Calculated properties

silver tantalum oxide (Ag₂Ta₈O₂₁) (space group C2/m, monoclinic) by HSE06@PBE -> calculated widest DOS gap near the Fermi level E_F 4.242 eV, calculated E_gap (HOMO-LUMO) 4.242 eV
Ca₃Ag₃AsP₂ (space group P-6, hexagonal) by DFT-PBEsol -> formation enthalpy -0.81 eV/atom
magnesium beryllium oxide (MgBeO₂) (space group P3m1, trigonal), (11-20)-oriented surface, 10.5 Å thick film by DFT-PBEsol -> surface energy per unit area 0.62 J/m²
W-Pb compound WPb₂ (space group P6₂22, hexagonal), (0001)-oriented surface, 10.1 Å thick film by DFT-PBEsol -> WF 4.24 eV